Calculated properties

When MeSH adsorbed on bare monoclinic HfO2(-111) (associative (non-dissociative) adsorption at 0.76 nm⁻²) is calculated with r²SCAN+rVV10 (remark: at best metastable, as a reacted form is lower in r2SCAN+rVV10), the deformation energy of the surface is 0.19 eV, the deformation energy of the adsorbate is 0.05 eV, the interaction energy of the deformed adsorbate and surface is -1.36 eV, the nonlocal dispersion term of the adsorption energy is -0.28 eV, the zero-point energy change on adsorption is 0.05 eV and the highest harmonic wavenumber of the adsorbate is 3144 cm-1.